[DFT-PBEsol] AlV4C4 (I4/m, #87): formation enthalpy = -0.44 eV/atom
[DFT-r2SCAN] IrCd3O6 (P-31c, #163): crystallographic density Dx = 7.74 g/cm3, E_coh per atom = 3.78 eV/atom
[r2SCAN+rVV10] PtBiO4 (R-3m, #166): crystallographic density Dx = 10.75 g/cm3, energy relative to competing phases = 367 meV atom⁻¹, E_coh per atom = 3.98 eV/atom, DOS at the Fermi level = 0.38 per eV per atom
[r2SCAN+rVV10] Hg2PoTe (Cmmm, #65) (remark: without spin-orbit coupling): calculated electronic band gap = 0.00 eV
[DFT-r2SCAN] CoTiN (P4/nmm), (001) surface: workfunction = 3.38 eV
[DFT-r2SCAN] BaCl2 (P4_2/mnm, #136): high-frequency dielectric constant ε∞ (r2SCAN) = 2.46
[r2SCAN+rVV10] NbFe2 (P63/mmc): maximum on-site magnetic moment = 2.51 μB, magnetisation μ0M = 1.25 T, absolute value of the spin polarization at EF = 32 %, ferromagnetic stabilization energy relative to the lowest competing magnetic order = 4 meV per magnetic atom
[PBEsol, quasi-harmonic to first order] Ga3Cu8Ti5 (Pm-3m, #221): average linear thermal expansion coefficient at 300 K (PBEsol) = 13.3 ppm/°C, mean linear CTE (300–1000 K, PBEsol) = 13.8 ppm/°C, mode-averaged Grüneisen parameter at 300 K calculated with the PBEsol functional = 1.95, PBEsol thermal pressure coefficient at 300 K = 5.79 MPa/K
[DFT-r2SCAN] TiHf2N4 (Pnma, #62): calculated electronic band gap = 0.10 eV
[DFT-PBEsol] Co3NbP2 (Amm2, #38): volume per atom = 11.5 Å3/atom
[DFT-r2SCAN] A15 Nb3Te(310) surface: workfunction = 3.83 eV
[DFT-r2SCAN] spinel Al2MgSe4: modulus of rigidity = 31 GPa, Young's modulus E = 82 GPa
[r2SCAN+rVV10] CuIn2Si2N5 (P21): calculated minimum direct band gap = 0.72 eV
[DFT-r2SCAN] Ta4Fe6O19 (P-31m, #162): calculated minimum direct band gap = 1.70 eV
[DFT-HSE06] Sn4LaCsS10 (P-1, #2): calculated electronic band gap = 2.18 eV
[r2SCAN+rVV10] Nb3SbS6 (P-6m2, #187): volume per atom = 24.5 Å3/atom
[r2SCAN+rVV10] CdOI2 (C2/c, #15): magnetic moment = 0.00 μB per atom
[DFT-r2SCAN] FeIn4Si5 (P3m1): formation enthalpy = -0.03 eV/atom
[r2SCAN+U] VCsF3 (P6_3mc, #186): maximum on-site magnetic moment = 2.31 μB, magnetisation μ0M = 0.00 T, ferromagnetic stabilization energy relative to the lowest competing magnetic order = -55 meV per magnetic atom
[r2SCAN+U] Sr2LaMnGeF5 (P63mc): modulus of rigidity = 35 GPa, Young's modulus E = 90 GPa
[r2SCAN+rVV10] CuNi2C2 (R-3m, #166) (remark: the magnetic order is undecided): maximum on-site magnetic moment = 0.82 μB, magnetisation μ0M = 0.00 T, absolute value of the spin polarization at EF = 0.00 %, ferromagnetic stabilization energy relative to the lowest competing magnetic order = -2 meV per magnetic atom
[r2SCAN+U] NiAl2O5 (C2/c, #15): formation enthalpy = -2.33 eV/atom
[r2SCAN+rVV10] MoWO5 (Pc, #7): formation enthalpy = -2.23 eV/atom
[DFT-r2SCAN] NbNi2Si (Cm, #8): crystallographic density Dx = 7.83 g/cm3, energy relative to competing phases = 85 meV atom⁻¹, E_coh per atom = 5.65 eV/atom, DOS at the Fermi level = 0.57 per eV per atom
[r2SCAN+U] Fe2Li3O5 (C2/c, #15): maximum on-site magnetic moment = 3.90 μB, magnetisation μ0M = 0.00 T, ferromagnetic stabilization energy relative to the lowest competing magnetic order = -68 meV per magnetic atom
[r2SCAN+U] W2Mn2CaSr3O12 (P1, #1): volume per atom = 12.8 Å3/atom
[DFT-PBEsol] Mo7Nb5Ba9O36 (C2, #5): crystallographic density Dx = 6.43 g/cm3, DOS at the Fermi level = 0.28 per eV per atom
[r2SCAN+rVV10] AuTaSe (Pnma): magnetic moment = 0.00 μB per atom
[DFT-r2SCAN] NbYF6 (P-1, #2): magnetic moment = 0.00 μB per atom
[DFT-r2SCAN] Cr6Ti5HfGe6(011) surface (P2_1/m, #11): workfunction = 4.18 eV
[DFT-r2SCAN] VGa2CuN4 (P-3m1, #164): magnetic moment = 0.01 μB per atom
[DFT-r2SCAN] RuCu2O4 (P-3m1, #164): maximum on-site magnetic moment = 0.61 μB, magnetisation μ0M = 0.17 T, absolute value of the spin polarization at EF = 55 %, ferromagnetic stabilization energy relative to the lowest competing magnetic order = -50 meV per magnetic atom